## Ra3Cl in P6322, hexagonal
r2SCAN results
magnetic moment: 0.26 μB per atom